DFT results

Ta₃N₅(110) [Cmcm] grown on BiOF(001) [P4/nmm]; r2SCAN+rVV10 with HSE06 band edges; hole barrier from Ta₃N₅ into BiOF 2.29 eV
KZnF₃(100) [Pm3̄m] grown on Cs₂TeBr₆(100) [Fm3̄m]; r2SCAN+rVV10 with HSE06 band edges; hole barrier from KZnF₃ into Cs₂TeBr₆ -2.99 eV; electron barrier from Cs₂TeBr₆ into KZnF₃ 0.95 eV
interfacial gallium impurity on silicon lattice sites, CoSi₂(110) on Si(110), at a coverage of 1.59 × 10¹⁴ atoms cm⁻²; HSE06 (remark: an idealized interface; the same calculation in r2SCAN failed its lab check); electron Schottky barrier height shift, doped minus undoped 0.17 eV
largely disordered Ti₃Ni on top of amorphous HfO₂; r2SCAN with HSE06 band edges (remark: a learned potential made the glass; doubtful); φ_Bp 4.338 eV
YB₄(100) [P4/mbm]/SrIn₂P₂(0001) [P6₃/mmc]; r2SCAN+rVV10; shortest interfacial contact distance 2.26 Å; interface dipole (ID) -0.12 eV
4H-SiC–amorphous SnO₂ interface; r2SCAN with hybrid band edges (remark: a learned potential made the glass); hole barrier from 4H-SiC into SnO₂ 2.063 eV
Fm-3m Pt(111) on P-3m1 Ba3MgNb2O9(0001); r2SCAN+rVV10; shortest interfacial contact distance 2.19 Å; interface dipole (ID) 3.39 eV
P4/mmm FeNi(100) on I4/mcm Mo5Si3(110); r2SCAN+rVV10; work per unit area to separate the interface into two free surfaces 5.03 J/m^2; shortest interfacial contact distance 2.23 Å; work function of FeNi minus that of Mo₅Si₃ -0.07 eV
Ag(001) on top of bixbyite-type In₂O₃(110); r2SCAN+rVV10 with HSE06 band edges; φ_Bn 0.18 eV; vs expt.: Ag on In2O3: Schottky barrier for electrons 0.22 eV (single crystal, melt-grown, cleaved in ultrahigh vacuum)
PtIn₂(111) [Fm3̄m]/Sb₂Se₃(100) [Pnma]; r2SCAN+rVV10; shortest interfacial contact distance 2.64 Å; interface dipole (ID) -0.28 eV
NiSi₂(111) [Fm3̄m]/CaZn₂As₂(0001) [P3̄m1]; r2SCAN+rVV10 (remark: this method failed a lab check: work of separation); work per unit area to separate the interface into two free surfaces 1.16 J/m^2
VSe₂–InSe monolayer interface; r2SCAN+rVV10; unrelaxed W_sep 0.249 J/m^2; interfacial spacing 3.415 Å; work function Φ of the contact 5.225 eV; vacuum level (VL) shift due to the added sheet -0.100 eV
AlN(0001̄) with a ZrNi overlayer; r2SCAN; areal energy density of the interface 1.85 J/m^2
Ti₅Al₂C₃(0001) [R3̄m] on top of InGaN₂(100) [Pmc2₁] [wurtzite (11-20)]; r2SCAN+rVV10 with HSE06 band edges (remark: this method failed a lab check: a barrier's change between two metals on one substrate); φ_Bn -0.29 eV; φ_Bp 1.89 eV
Ti₃Sb on top of amorphous HfSiO₄; r2SCAN (remark: a learned potential made the glass; this method failed a lab check: effective work function on HfO₂); EWF 3.912 eV
LaOs2 on Si(110); r2SCAN; areal energy density of the interface -1.12 J/m^2
Nb₃B₄(001) [Immm] on top of Li₂O(111) [Fm3̄m]; r2SCAN+rVV10 with HSE06 band edges (remark: this method failed a lab check: a barrier's change between two metals on one substrate); φ_Bn 2.28 eV; φ_Bp 4.39 eV
ThN(100) [Fm3̄m]/SnO(001) [P4/nmm]; r2SCAN+rVV10 (remark: this method failed a lab check: work of separation); work per unit area to separate the interface into two free surfaces 0.93 J/m^2
ScAl₃(100) [Pm3̄m]/LaOBr(001) [P4/nmm]; r2SCAN+rVV10 (remark: this method failed a lab check: work of separation); work per unit area to separate the interface into two free surfaces 0.69 J/m^2
Al0.75Ga0.25N/Al0.25Ga0.75N on AlN(0001); HSE06 with spin–orbit coupling; electron barrier from Al₀.₇₅Ga₀.₂₅N into Al₀.₂₅Ga₀.₇₅N -0.668 eV; calculated band gap of Al₀.₇₅Ga₀.₂₅N 5.042 eV; calculated band gap of Al₀.₂₅Ga₀.₇₅N 3.856 eV
Pd₃Sn(111) [Pm3̄m] on top of Li₂O(111) [Fm3̄m]; r2SCAN+rVV10 with HSE06 band edges (remark: this method failed a lab check: a barrier's change between two metals on one substrate); φ_Bn 4.89 eV; φ_Bp 1.77 eV
4H-SiC–amorphous PrO₁.₂₉N₀.₁₄ interface; r2SCAN with hybrid band edges (remark: a learned potential made the glass; this method failed a lab check: barrier for electrons; 4f levels left out); electron barrier from 4H-SiC into PrO1.29N0.14 -0.341 eV
MoNi on amorphous ZrO2; r2SCAN (remark: a learned potential made the glass; this method failed a lab check: effective work function on HfO₂); EWF 4.204 eV
Si(100) with a CoSi₂ overlayer, with Ti segregated at the interface; r2SCAN; areal energy density of the interface 0.86 J/m^2